Simulation summary

DFT-HSE06 gives the Moᵢ defect in MgSe₄Zn₃ (P4̄3m) (alloy with an ordered atomic arrangement) a d_min(Mo–Se), q = +3 of 2.69 Å, a d_min(Mo–Zn), q = +2 of 2.69 Å, a d_min(Mo–Zn), q = +1 of 2.61 Å and a d_min(Mo–Zn), q = 0 of 2.60 Å. DFT-r2SCAN gives F on O's site in amorphous In-Ga-Zn oxide (In:Ga:Zn = 1:3:6) (at an O site originally bonded to Ga at 1.79 Å, Zn at 1.90 Å, Zn at 2.00 Å) (remark: a learned potential made the glass; not checked against measurements; one site in one model; may include the glass's own relaxation; a lower form of another sort isn't counted) a Fermi level, counted upwards from the conduction band minimum, at which the ion takes two electrons and parts into a neutral O vacancy and a distant ion (charge +1) of 0.32 eV. HSE06 on r²SCAN geometries gives an In atom (bonded to 5 O and 1 H; to 6 O without the defect; 1.92 Å from the defect) at an O vacancy holding one H (charge -1; as H on metal; the missing O was bonded to 2 In and 2 Zn; nearest metals Zn at 1.9 Å, In at 2.2 Å, In at 2.3 Å, Zn at 2.3 Å and Zn at 3.0 Å) in amorphous In-Ga-Zn oxide (In:Ga:Zn = 3:1:1) (remark: such values missed their lab check, which had only other elements; a learned potential made the glass; it may ionize in a larger cell; metals trap two of the electrons, and in HSE06 such forms are almost never as stable as charge +1; the sign means little, as η is near 1) a quadrupole coupling constant C_Q of ¹¹⁵In of 144 MHz. ωB97M-V//ωB97X-D3(BJ) predicts that the protonolysis reaction WCl₆ + HN(CH₃)₂ → W(N(CH₃)₂)Cl₅ + HCl in the gas phase (remark: this method missed its lab check on transition metals' reaction enthalpies) has a ΔG_r at 1 bar and 100 °C of -40.5 kJ mol⁻¹, a ΔG_r at 1 bar and 200 °C of -39.6 kJ mol⁻¹, a ΔG_r at 1 bar and 300 °C of -38.9 kJ mol⁻¹ and a ΔG_r at 1 bar and 400 °C of -38.3 kJ mol⁻¹. DFT-r2SCAN gives an O atom (bonded to 2 In and 2 Zn; 2.61 Å from the defect) at an O vacancy (charge +2; the missing O was bonded to 4 In; nearest metals In at 2.3 Å, In at 2.4 Å, In at 2.4 Å, Zn at 2.8 Å and In at 3.3 Å) in amorphous multicomponent oxide with In, Ga and Zn cations in a mole ratio of 1:1:2 (remark: not checked against measurements; a learned potential made the glass; includes a lasting rearrangement of the glass; without the cell's charged background, about 0.2 eV higher per unit of positive charge; with the core hole its sign may differ) an initial-state O 1s core-level binding energy shift relative to the O average in the defect-free film of 0.05 eV and an O 1s binding energy shift in the initial-state approximation, relative to the same atom without the defect of -0.06 eV. HSE06 on r²SCAN geometries predicts that a Zn atom (bonded to 4 O; 3.54 Å from the defect) at interstitial H (charge +1; as a hydroxyl; nearest metals Zn at 2.5 Å, In at 2.6 Å, In at 2.7 Å, In at 2.9 Å and In at 3.1 Å) in indium zinc oxide (amorphous, 5 In per 1 Zn) (remark: such values missed their lab check; a learned potential made the glass) has a ⁶⁷Zn quadrupolar coupling constant C_Q of 19.6 MHz. DFT-r2SCAN predicts that Si (Fd-3m) with Ti on 3.12% of the Si sites (1.5×10²¹ cm⁻³) (periodic array of neutral dopants, at the undoped r2SCAN lattice, site symmetry -43m) (remark: not checked against measurements) has an average Ti nearest-neighbor distance of 2.499 Å, a magnitude of the Ti off-centring from the lattice site of 0.00 Å and an average distance from the original host atom to its nearest neighbors before substitution of 2.357 Å. PBEsol on HSE06 geometries predicts that the (La_Zr + V_O) complex in zircon-type ZrSiO₄ (charge 0, spin 1/2, about Cs symmetry, nucleus: La with 7 O at 2.31 to 2.45 Å, part of the defect, 3.62 Å from the atom with the most spin) (remark: this charge is never the stable one; the isotropic part lacks core polarization) has a ¹³⁹La Fermi contact hyperfine coupling of 102 MHz and a ¹³⁹La dipolar hyperfine term A_dip (A∥ = A_iso + 2A_dip) of 26.1 MHz.